Computed values

Formula & Symmetry & Method & Result \\
\hline
Y2NiPt & P21/m & r²SCAN & ε″ (interband, 3 eV) 12; ε″ (interband, 5 eV) 6.7 \\
CaMg3Zn8 & P3m1 & r²SCAN & ε″ (interband, 0.5 eV) 127; ε″ (interband, 0.75 eV) 96; ε″ (interband, 1 eV) 58; ε″ (interband, 1.25 eV) 52; ε″ (interband, 1.5 eV) 42; ε″ (interband, 2 eV) 28 \\